Simulation summary

Task: estimate the r2SCAN result for V6CrRu5 in Immm.
Answer: lattice parameter a 4.190 Å, unit-cell parameter b 5.955 Å, c-axis lattice parameter 12.61 Å, density 9.112 g/cm^3, average nearest-neighbour interatomic distance 2.529 Å and mean bond length at the Ru site for 8-fold coordination 2.586 Å

Q: What does HSE06 give for monoclinic AgSbO₃ (silver metaantimonate) in C2/m?
A: The lattice parameter a is 5.397 Å, the unit-cell parameter b is 9.182 Å and the c-axis lattice parameter is 6.277 Å.

Q: What does r2SCAN give for a bismuth atom occupying an arsenic lattice site (Bi_As) in tetragonal CdAs₂ (cadmium diarsenide) in I4₁22 (1/16 substitution)?
A: The lattice parameter a is 8.106 Å, the c-axis lattice parameter is 4.741 Å, the average bond length at the dopant site (4 nearest neighbors) is 2.835 Å and the relative change in volume per atom is 1.972 %.

Task: estimate the PBEsol result for a film, in (100) orientation, of TaWMo (ca. 13 Å thick).
Answer: lattice parameter a 3.176 Å, unit-cell parameter b 9.582 Å, average nearest-neighbour interatomic distance 2.668 Å and geometric thickness (center to center of the outermost atoms) 11.19 Å